Simulation summary

DFT (LDA) gives a HgZn2S3(11-20) slab (P3m1) (5.8 Å thick film) an ionization energy of 5.88 eV.
r2SCAN+rVV10 predicts that a SrCuMnTe3(0 1 0) slab (P2_1/m) (6.2 Å thick film) has a magnetic moment of 0.67 μB per atom.
DFT-r2SCAN predicts that Pb substituting for Ir in Mo3Ir (Pm-3n) (25% Pb) has a lattice constant a of 5.016 Å, a mean distance from the doped site to its 12 nearest neighbours of 2.871 Å and a change in volume per atom of 2.963 %.
HSE12s gives Co on the vanadium site in tetragonal spinel MnV2O4 (I4_1/amd) (1/8 substitution) (remark: not the ground state) a net spin moment of the cell of 36 μB and a largest spin moment on one atom of 4.297 μB.
DFT-HSE06 predicts that Pt on the Li site in Li2Ba2ZrS5 (C2/m) (1/6 substitution) has a calculated gap between filled and empty levels of 1.002 eV, a net spin moment of the cell of 1 μB and a largest spin moment on one atom of 0.481 μB.
DFT-PBEsol predicts that Ga substituting for Si in Zr2TaSiC4 (P3m1) (1 in 4) has a density of states within about 0.4 eV of the Fermi level of 0.291 states/eV per atom.
DFT-PBEsol predicts that a gamma-manganese(IV) oxide(0 0 1) slab (C2/m) (19.6 Å thick film) (remark: not the ground state) has a surface energy of 0.80 J/m².
DFT-PBEsol predicts that HfTiNi2Si2 (Amm2) has a volume of 14.2 Å³ per atom.
DFT-r2SCAN predicts that Sc8GaB18 (C2/c) (dopant pair: middle) has a density of states within about 0.4 eV of the Fermi level of 0.251 states/eV per atom and an interaction energy of the pair (negative for attraction) of -0.001 eV.
DFT-r2SCAN gives a (001)-oriented film of NiCuTe (≈12-Å-thick layer, indices in the ordered crystal's lattice basis) a density of states within about 0.2 eV of the Fermi level of 0.606 states/eV per atom.
DFT-PBEsol gives ordered CaAs1.75P0.25 (Cm) a shear modulus (Hill average) of 26.51 GPa, a Young's modulus (Hill average) of 67.70 GPa, a highest zone-centre vibration of the computed cell of 272.2 cm⁻¹, an energy of mixing from CaAs2 and CaP2 in the P21/m structure of 4.855 meV/atom, a Poisson's ratio (Hill average) of 0.277 and a longitudinal speed of sound in a polycrystal of 4.333 km/s.
DFT-HSE06 gives W substituting for Si (site 2 of 2) in Pd2Si (P31m) (1 in 9) a substitution energy of 3.55 eV.
DFT-HSE06 gives a (1 0 1)-oriented surface of vanadium(IV) oxide (VO2) (I4/m) (8.1 Å thick film) (remark: doubtful) an ionization energy of 6.03 eV.
DFT-PBEsol predicts that a neutral Rh-on-Al antisite (site 2 of 8) in IrRh2Al8 (P1) (33-atom cell) has a density of states within about 0.4 eV of the Fermi level of 0.324 states/eV per atom.
r2SCAN+SOC predicts that a CoNi2Se4(0 0 1) slab (C2/m) (5.3 Å thick film) has a work function of 5.35 eV.
vdW-DF-cx predicts that the (010) surface of HgZn4S3Se2 (Imm2) (7.9 Å film) has a calculated smallest direct gap of 1.772 eV.
HISS+SOC predicts that FrKI2 (R-3m) has a calculated band gap of 4.55 eV.
PET-MAD-S 1.6 (machine-learned potential) gives Sc3Ru2Ga (P4/mmm) a volume of 17.1 Å³ per atom.
DFT-r2SCAN predicts that an Au3SbBi2(1 0 0) slab (Cmcm) (6.8 Å thick film) has a mean distance to the nearest neighbour of 2.835 Å, a distance between the film's outermost nuclei of 4.557 Å and a shortest distance between two atoms of 2.755 Å.
MACE-MPA-0+D3(BJ) (machine-learned potential) gives neutral Bi on the Te site (site 4 of 4) in BiTe2 (C2/m) (36-atom cell, Te-rich growth conditions) a formation energy of 0.75 eV.
DFT-r2SCAN gives a Ga3Al2P2Sb3(0 1 0) slab (Cm) (4.1 Å thick film) a mean distance to the nearest neighbour of 2.392 Å, a distance between the film's outermost nuclei of 3.020 Å and a shortest distance between two atoms of 2.284 Å.
r2SCAN+SOC gives a neutral vacancy on the Pd sublattice (site 2 of 3) in Ba2ScPd4Sb3 (P-4m2) (pure-element reservoirs, 30-atom supercell) (remark: doubtful: it includes the strain energy of another functional's geometry) a formation energy of 0.96 eV.
DFT-r2SCAN gives Pt substituting for Hg in Hg2Mo2O7 (P2/c) (1 in 8) a substitution energy of 1.33 eV.
DFT-PBEsol gives Y substituting for Hf in Hf2V2C3 (C2/m) (1 in 10) a substitution energy of 1.41 eV.